DFT results

Q: What does r²SCAN give for LaRu₄P₄ (space group P4/mmm, #123)?
A: The abs(C_Q) for Ru is 69.0 MHz and the highest Ru NQR frequency is 20.3 MHz.

Q: What does r²SCAN give for Cr2CoB2 (space group Cmmm)?
A: The average interband ε₂ between 800 and 2500 nm is 33.

Q: What does r²SCAN give for LaRuIrSi₂ (space group I-4m2, #119)?
A: The lightness (L*) is 72, the a* value is -3, the CIELAB b* (+ yellow, − blue) is 4 and the CIELAB chroma C* is 5.

Q: What does r²SCAN give for RbTlOsF6 (space group P312)?
A: The calculated band gap E_g is 0.7 eV.

Task: estimate the HSE06 result for SrYAgF₆ (space group P-31c, #163).
Answer: calculated band gap E_g 5.2 eV

Q: What does r²SCAN give for Cu2TiAl (space group P63/mmc)?
A: The ρ × λ (worst axis) is 21.5 ×10⁻¹⁶ Ω m².

Task: estimate the r²SCAN result for LiSr2Pt4Ge3 (space group P-4m2).
Answer: interband ε_2 at 0.5 eV 69, interband ε_2 at 0.75 eV 37, interband ε_2 at 1 eV 32, interband ε_2 at 1.25 eV 19, interband ε_2 at 1.5 eV 20 and interband ε_2 at 2 eV 9.4

Q: What does r2SCAN+rVV10 give for the 119Sn Mössbauer parameters of C₈H₂₀N₂O₂Sn (space group Aea2, #41)?
A: The Sn Mössbauer isomer shift with respect to CaSnO₃ or SnO₂ is 2.64 mm/s, the Mössbauer quadrupole splitting of tin is 2.41 mm/s, the electric field gradient V_zz at Sn is -27.9 ×10²¹ V/m² and the (V_xx − V_yy)/V_zz at the Sn site is 0.51.

Q: What does r²SCAN give for Ca₂MnNi₂ (space group C2/m, #12)?
A: The enthalpy of formation is -0.1 eV per atom.

Task: estimate the HSE06 result for Fr₂Tl₃F₅ (space group C2/m, #12).
Answer: calculated minimum direct energy gap 3.69 eV, calculated band gap with SOC 3.53 eV and calculated lowest direct bandgap including spin-orbit interaction 3.53 eV

Task: estimate the r²SCAN result for Sr₃Sc₂O₅Te (space group P4/mmm, #123).
Answer: cell volume per atom 17 Å3/atom

Q: What does r²SCAN give for SrCa2Pd7Pt2 (space group R-3m)?
A: The enthalpy of formation is -0.6 eV per atom.